DFT results

Compound & Space group & System & Method & Remark & ρ [g/cm3] & Volumetric strain with respect to the ideal crystal with an equal number of sites (error bar of at least 0.5 percentage points) [%] \\
\hline
cubic cobalt silicide (CoSi₂) & Fm3̄m & randomly placed F atoms on Co sites, Co-site fraction 9%, overall site fraction 2.9/100 & DFT-PBEsol & many defects may have changed form on relaxing; not fully relaxed & 4.87 & 1.4 \\
cubic Al & Fm3̄m & randomly placed Rh atoms on Al sites, defect-to-lattice-site ratio 12.0:100 & DFT-PBEsol & - & 3.91 & -5.5 \\